Q: What does ωB97M-V//ωB97X-D3(BJ) give for the gas-phase dissociation Al2Me6⁻ (rearranged) → AlMe3⁻ + AlMe3 (remark: not checked against measurements)?
A: The energy change on dissociation at 0 K is 1.18 eV.

Task: estimate the ωB97M-V//ωB97X-D3(BJ) result for the gas-phase dissociation Mo(SiMe3)F5⁺ (rearranged) → MoF5 + SiMe3⁺ (remark: not checked against measurements).
Answer: energy change on dissociation at 0 K 1.39 eV

Task: estimate the ωB97M-V//ωB97X-D3(BJ) result for the gas-phase dissociation NiF⁺ → Ni⁺ + F (remark: not checked against measurements).
Answer: energy change on dissociation at 0 K 2.77 eV

Task: estimate the ωB97M-V//ωB97X-D3(BJ) result for the gas-phase dissociation Ta(NtBu)(NEtMe)⁻ → Ta(NEtMe)⁻ + NtBu (remark: not checked against measurements).
Answer: energy change on dissociation at 0 K 6.33 eV

Q: What does ωB97M-V//ωB97X-D3(BJ) give for the unimolecular decomposition of the free SiHCl2Br cation to H + SiCl2Br⁺ (remark: not checked against measurements)?
A: The energy change on dissociation at 0 K is 0.82 eV.

Task: estimate the ωB97M-V//ωB97X-D3(BJ) result for the gas-phase dissociation InCl2(NMe3)⁺ → InCl2 + NMe3⁺ (remark: not checked against measurements).
Answer: energy change on dissociation at 0 K 2.18 eV

Q: What does ωB97M-V//ωB97X-D3(BJ) give for gas-phase decomposition of the Ga(NH2)3⁻ anion to NH2⁻ and neutral Ga(NH2)2 (remark: not checked against measurements; the ion is at best metastable)?
A: The energy change on dissociation at 0 K is 2.87 eV.

Task: estimate the ωB97M-V//ωB97X-D3(BJ) result for the gas-phase dissociation SrBr⁺ → Sr + Br⁺ (remark: not checked against measurements).
Answer: energy change on dissociation at 0 K 9.66 eV

Task: estimate the ωB97M-V//ωB97X-D3(BJ) result for CrF3⁻(g) → CrF2⁻(g) + F(g) (remark: not checked against measurements).
Answer: energy change on dissociation at 0 K 5.48 eV

Q: What does ωB97M-V//ωB97X-D3(BJ) give for the gas-phase dissociation InMe(NMe2)2⁺ → InMe(NMe2) + NMe2⁺ (remark: not checked against measurements; a ground state's spin is unsure; the ion is taken intact, though it has a lower isomer)?
A: The energy change on dissociation at 0 K is 4.36 eV.

Q: What does ωB97M-V//ωB97X-D3(BJ) give for the gas-phase dissociation SnMeCl⁻ → SnCl + CH3⁻ (remark: not checked against measurements)?
A: The energy change on dissociation at 0 K is 3.49 eV.

Q: What does ωB97M-V//ωB97X-D3(BJ) give for the gas-phase dissociation TaCl4(OtBu)⁺ → TaCl3(OtBu)⁺ + Cl (remark: not checked against measurements)?
A: The energy change on dissociation at 0 K is 0.55 eV.

Task: estimate the ωB97M-V//ωB97X-D3(BJ) result for the gas-phase reaction TiOBr2⁻ → TiBr2 + O⁻ (remark: not checked against measurements; unsure, as CCSD(T) disagrees).
Answer: energy change on dissociation at 0 K 7.54 eV

Task: estimate the ωB97M-V//ωB97X-D3(BJ) result for loss of H⁺ from gas-phase PH2(SH)⁺ leaving neutral PH(SH) (remark: not checked against measurements).
Answer: energy change on dissociation at 0 K 7.58 eV

Q: What does ωB97M-V//ωB97X-D3(BJ) give for loss of Cl⁺ from gas-phase NiCl2⁺ leaving neutral NiCl (remark: not checked against measurements; a ground state's spin is unsure; spin-contaminated; an electronic state is unsure)?
A: The energy change on dissociation at 0 K is 5.34 eV.

Q: What does ωB97M-V//ωB97X-D3(BJ) give for loss of H⁺ from gas-phase AlH(PH3)⁺ leaving neutral Al(PH3) (remark: not checked against measurements)?
A: The energy change on dissociation at 0 K is 9.49 eV.

Task: estimate the ωB97M-V//ωB97X-D3(BJ) result for loss of F⁺ from gas-phase POF2⁺ leaving neutral POF (remark: not checked against measurements).
Answer: energy change on dissociation at 0 K 10.53 eV

Q: What does ωB97M-V//ωB97X-D3(BJ) give for the gas-phase fragmentation [Ru(CO)(PH3)]⁺ → [Ru(CO)]⁺ + PH3 (remark: not checked against measurements)?
A: The energy change on dissociation at 0 K is 2.12 eV.

Q: What does ωB97M-V//ωB97X-D3(BJ) give for the gas-phase dissociation Ti(vinyl)4⁺ (rearranged) → Ti(vinyl)3 + C2H3⁺ (remark: not checked against measurements)?
A: The energy change on dissociation at 0 K is 5.98 eV.

Task: estimate the ωB97M-V//ωB97X-D3(BJ) result for the gas-phase dissociation SnMeI3⁻ → SnI3 + CH3⁻ (remark: not checked against measurements).
Answer: energy change on dissociation at 0 K 4.77 eV

Task: estimate the ωB97M-V//ωB97X-D3(BJ) result for the gas-phase dissociation SnMe3Cl⁻ → SnMe3 + Cl⁻ (remark: not checked against measurements).
Answer: energy change on dissociation at 0 K 0.86 eV

Q: What does ωB97M-V//ωB97X-D3(BJ) give for the unimolecular decomposition of the free SiClBr cation to Cl + SiBr⁺ (remark: not checked against measurements)?
A: The energy change on dissociation at 0 K is 2.15 eV.

Q: What does ωB97M-V//ωB97X-D3(BJ) give for the gas-phase dissociation BFI2⁺ (rearranged) → BI2 + F⁺ (remark: not checked against measurements)?
A: The energy change on dissociation at 0 K is 14.85 eV.

Q: What does ωB97M-V//ωB97X-D3(BJ) give for gas-phase decomposition of the Mo(OAc)2⁻ anion to OAc⁻ and neutral Mo(OAc) (remark: not checked against measurements; a ground state's spin is unsure)?
A: The energy change on dissociation at 0 K is 2.54 eV.

Q: What does ωB97M-V//ωB97X-D3(BJ) give for CoOBr2⁺(g) dissociating from its rearranged geometry to CoOBr(g) and Br⁺(g) (remark: not checked against measurements; the double hybrid and the other functionals disagree; unsure, as CCSD(T) disagrees)?
A: The energy change on dissociation at 0 K is 3.68 eV.

Task: estimate the ωB97M-V//ωB97X-D3(BJ) result for the gas-phase dissociation ZrMeCl⁺ → ZrMe + Cl⁺ (remark: not checked against measurements; a ground state's spin is unsure).
Answer: energy change on dissociation at 0 K 11.53 eV

Q: What does ωB97M-V//ωB97X-D3(BJ) give for the gas-phase dissociation HfCpBr2⁻ → HfBr2 + Cp⁻ (remark: not checked against measurements; a ground state's spin is unsure; spin-contaminated)?
A: The energy change on dissociation at 0 K is 3.64 eV.

Task: estimate the ωB97M-V//ωB97X-D3(BJ) result for the gas-phase reaction TeBr2⁻ → TeBr + Br⁻ (remark: not checked against measurements).
Answer: energy change on dissociation at 0 K 1.41 eV

Q: What does ωB97M-V//ωB97X-D3(BJ) give for the unimolecular decomposition of the free InH(NH3) cation to H + In(NH3)⁺ (remark: not checked against measurements)?
A: The energy change on dissociation at 0 K is 0.59 eV.

Q: What does ωB97M-V//ωB97X-D3(BJ) give for the gas-phase dissociation WH2F⁺ → WH2 + F⁺ (remark: not checked against measurements)?
A: The energy change on dissociation at 0 K is 14.79 eV.

Task: estimate the ωB97M-V//ωB97X-D3(BJ) result for the gas-phase dissociation Ta(OH)⁺ → Ta + OH⁺ (remark: not checked against measurements; includes a large, rough spin-orbit shift; a ground state's spin is unsure; an atom's spin-orbit lowering may be too small).
Answer: energy change on dissociation at 0 K 10.70 eV

Task: estimate the ωB97M-V//ωB97X-D3(BJ) result for the gas-phase dissociation SiMe(SiH3)⁺ → Si(SiH3)⁺ + CH3 (remark: not checked against measurements).
Answer: energy change on dissociation at 0 K 2.94 eV